Mg3Co2 in P4132, (211) surface
functional: r²SCAN
work function Φ: 3.54 eV

ZrAsSe(001) surface in Immm
functional: r2SCAN+D4
work function Φ: 5.01 eV

Na2MgIn7 in P-4m2, (001) surface
functional: r²SCAN
work function Φ: 4.06 eV

SmGdCrNiSi4 in Pmmn, (011) surface
functional: r²SCAN
work function Φ: 3.36 eV

lanthanum cobalt boride LaCo4B4 in P42/n, (100) facet, nonmagnetic calculation
functional: r²SCAN
work function Φ: 2.71 eV

Co4Pd intermetallic in C2/c, (20-1) facet
functional: r2SCAN+rVV10
work function Φ: 4.96 eV

Fe2Ni intermetallic in I4/mmm, (103) facet
functional: r²SCAN
work function Φ: 4.82 eV

Hf8C2N3(001) surface in C2/m
functional: r²SCAN
work function Φ: 3.86 eV

hafnium tin oxide Hf2SnO2 in I4/mmm, (103) facet
functional: r²SCAN
work function Φ: 3.88 eV

Nb6NiCu intermetallic in Pm-3, (111) facet
functional: r²SCAN
work function Φ: 3.79 eV

Y2CrNiSi4 in Pmmn, (010) surface
functional: r²SCAN
work function Φ: 4.05 eV

Cr2Ru3Al in P-3m1, (10-11) surface
functional: GGA-PBEsol
work function Φ: 4.29 eV

scandium arsenide Sc4As3 in P4/nmm, (001) facet
functional: r2SCAN+rVV10
work function Φ: 4.05 eV

tantalum nickel boride TaNiB in Cmcm, (150) facet, nonmagnetic calculation
functional: r²SCAN
work function Φ: 4.68 eV

Sc2Zr2Ta7C9 in P-1, (113) surface
functional: r²SCAN
work function Φ: 3.59 eV

cobalt disulphide(110) surface in Pa-3
functional: r²SCAN
work function Φ: 5.44 eV

SrFeAlTiN2(10-1) surface in P21/m
functional: GGA-PBEsol
work function Φ: 2.74 eV

Mn4NiIr2Ga intermetallic in I-4m2, (114) facet
functional: r²SCAN
work function Φ: 4.71 eV

rhombohedral elemental antimony(01-12) surface in R-3m
functional: r2SCAN+D4
work function Φ: 4.22 eV
measured: Sb (R-3m): work function = 4.7 eV

MgZnBi intermetallic in P-3m1, (0001) facet
functional: r2SCAN+rVV10
work function Φ: 4.17 eV

TiNb4Te2S6(0001) surface in P63/mmc
functional: GGA-PBEsol
work function Φ: 3.75 eV

Ni2Pd3 intermetallic in R-3m, (01-15) facet
functional: r²SCAN
work function Φ: 4.91 eV

iron cobalt boride FeCoB in Fmmm, (301) facet
functional: GGA-PBEsol
work function Φ: 4.95 eV

vanadium molybdenum germanide V8MoGe in P2/m, (10-2) facet
functional: r²SCAN
work function Φ: 4.11 eV

Nb2Mn intermetallic in I4/mmm, (112) facet, nonmagnetic calculation
functional: r²SCAN
work function Φ: 3.44 eV

nickel zinc phosphide NiZnP2 in Cmcm, (001) facet, nonmagnetic calculation
functional: r²SCAN
work function Φ: 5.11 eV

MgB2C2(001) surface in Cmce
functional: r2SCAN+rVV10
work function Φ: 3.80 eV

Fe2ZnGa in P4/mmm, (221) surface
functional: r²SCAN
work function Φ: 4.41 eV

Fe9Si in I41/a, (110) surface
functional: r²SCAN
work function Φ: 4.02 eV

Fe5B2P(102) surface in I4/mcm
functional: r²SCAN
work function Φ: 4.68 eV

Cr3TeSe2(100) surface in Cmcm
functional: r2SCAN+rVV10
work function Φ: 4.44 eV

Ta2Mn3Co in R-3m, (20-25) surface
functional: r²SCAN
work function Φ: 4.03 eV